free-standing TiO2(100) thin film (rutile, P42/mnm, 6 cation layers), 2×2 periodicity, 3 × (oxygen exchanged for NH) on each of the two faces per 54 Å² cell | r2SCAN on r2SCAN+rVV10 geometries (remark: not checked against measurements; these methods wrongly put other TiO2 phases below rutile) | energy relative to the bulk rutile (P42/mnm) phase and free NH3 and H2O at 0 K 538.1 meV per cation